DFT results

Ca2La4As3N2 (I4/mmm), neutral As vacancy (8-fold site), 33-atom cell, from the pure elements / r2SCAN+rVV10 / energy of formation: 4.50 eV
Ni6FeCr (P4/mmm), neutral Fe(Cr), supercell size: 32 atoms, reference: pure elements / DFT (r2SCAN) / energy of formation: -0.77 eV
AlGa6Sb7 (P1), neutral Ga(Sb) (site 2 of 7), supercell size: 28 atoms, reference: pure elements / r2SCAN+SOC (remark: doubtful: it includes the strain energy of another functional's geometry) / energy of formation: 1.45 eV
ZnRh3 (I4/mmm), neutral V(Zn), in the zinc-rich limit, using a cell of 32 atoms / r2SCAN+D3(BJ)-ATM / energy of formation: 2.60 eV
ordered MoS0.5Se1.25Te0.25 (P3m1), neutral Mo(Se) (site 3 of 5), supercell size: 36 atoms, reference: pure elements / DFT (PBEsol) (remark: doubtful: it includes the strain energy of another functional's geometry) / energy of formation: 4.76 eV
In4Al2P3As3 (R3), neutral P-on-As antisite (site 2 of 3), 24-atom cell, from the pure elements / hybrid DFT (HSE06) (remark: doubtful: it includes the strain energy of another functional's geometry) / energy of formation: -0.02 eV
HfCuKS3 (Cmcm), neutral Hf(Cu), supercell size: 36 atoms, reference: pure elements / DFT (PBEsol) / energy of formation: 0.48 eV
Ga2MoNb2 (P4/mbm), neutral O(i), supercell size: 30 atoms, reference: pure elements / DFT (r2SCAN) / energy of formation: -2.40 eV
Ba2Pt3Zn6 (P31m), neutral Zn interstitial, 33-atom cell, from the pure elements / PET-OMAD-S (machine-learned potential) / energy of formation: -0.14 eV
La2Ir3RhGe4 (P-4m2), neutral La vacancy, 30-atom cell, from the pure elements / hybrid DFT (HSE06) (remark: doubtful: it includes the strain energy of another functional's geometry) / energy of formation: 5.11 eV
Rb4CuSi2O7 (P-1), neutral O vacancy (site 4 of 4), 28-atom cell, from the pure elements / DFT (r2SCAN) / energy of formation: 5.01 eV
Pd5Pt3 (R-3m), neutral Pt(Pd) (site 1 of 3), in the platinum-rich limit, using a cell of 32 atoms / hybrid DFT (HSE06) (remark: doubtful: it includes the strain energy of another functional's geometry) / energy of formation: -0.06 eV
Al4Ta2Zr (I4/mmm), neutral V(Ta), supercell size: 28 atoms, reference: pure elements / BLYP (remark: doubtful: it includes the strain energy of another functional's geometry) / energy of formation: 1.57 eV
Bi2RuNaO6 (R3), neutral Ru(Bi) (site 1 of 2), supercell size: 30 atoms, reference: pure elements / PET-OMAD-S (machine-learned potential) / energy of formation: 1.73 eV
CoCdC2O6 (R-3), neutral V(Co), supercell size: 40 atoms, reference: pure elements / hybrid DFT (HSE06) (remark: doubtful: it includes the strain energy of another functional's geometry) / energy of formation: 6.52 eV
LiCd2GaS4 (I-42m), neutral Cd vacancy, 32-atom cell, from the pure elements / hybrid DFT (HSE06) (remark: doubtful: it includes the strain energy of another functional's geometry) / energy of formation: 4.95 eV
FrTl2Cl3 (I4/mmm), neutral Fr vacancy, 30-atom cell, from the pure elements / DFT (PBEsol) / energy of formation: 4.14 eV
XA-type CoFe2Si, neutral V(Co), supercell size: 32 atoms, reference: pure elements / DFT (PBEsol) / energy of formation: 1.28 eV
In2BiSbTe6, neutral V(Te) (site 1 of 6) in a sheet, supercell size: 20 atoms, reference: pure elements / DFT (r2SCAN) / energy of formation: 1.18 eV
CaRhGa3 (I4mm), neutral Ga vacancy (8-fold site), 25-atom cell, from the pure elements / DFT (PBEsol) / energy of formation: 1.53 eV
Pd2V3 (I4/mmm), neutral Vac(V) (13-fold site), in the vanadium-rich limit, using a cell of 25 atoms / DFT (r2SCAN) / energy of formation: 2.37 eV
InSiS3, neutral V(In) in a sheet, supercell size: 30 atoms, reference: pure elements / MACE-MPA-0 (machine-learned potential) / energy of formation: 0.98 eV
ScSe (P6_3/mmc), neutral V(Se) (site 2 of 2), in the scandium-rich limit, using a cell of 32 atoms / hybrid DFT (HSE06) (remark: doubtful: it includes the strain energy of another functional's geometry) / energy of formation: 0.92 eV
NbTiSi2As2 (P4mm), neutral Nb(Ti), supercell size: 24 atoms, reference: pure elements / SevenNet-l3i5 (machine-learned potential) / energy of formation: 0.17 eV
CoAl2F9 (P-3m1), neutral Al vacancy, 36-atom cell, from the pure elements / DFT (r2SCAN) (remark: doubtful: the reference from which the result counts may be unsound) / energy of formation: 16.25 eV
Zn2Rh3Zr (P-3m1), neutral V(Zn) (site 1 of 3), supercell size: 36 atoms, reference: pure elements / hybrid DFT (HSE06) (remark: doubtful: it includes the strain energy of another functional's geometry) / energy of formation: 2.94 eV
InHf3N (Cmcm), neutral V(In), supercell size: 30 atoms, reference: pure elements / DFT (PBEsol) / energy of formation: 2.72 eV
TaTi2B6 (P-31m), neutral Ta(Ti), supercell size: 54 atoms, reference: pure elements / optB88-vdW (remark: doubtful: it includes the strain energy of another functional's geometry) / energy of formation: 1.25 eV
CoHfSi (P4/nmm), neutral Si(Co), supercell size: 24 atoms, reference: pure elements / TM (remark: doubtful: it includes the strain energy of another functional's geometry) / energy of formation: 0.58 eV
BiAg5Te6 (C2/m), neutral Te(i), supercell size: 36 atoms, reference: pure elements / DFT (PBEsol) (remark: doubtful) / energy of formation: 1.02 eV
Mn2Ca2O2SSe (P1), neutral V(Se), supercell size: 32 atoms, reference: pure elements / WC (remark: doubtful: it includes the strain energy of another functional's geometry) / energy of formation: 4.05 eV
AgLiCl2 (I-42d), neutral Li(Ag), supercell size: 32 atoms, reference: pure elements / DFT (r2SCAN) / energy of formation: -2.89 eV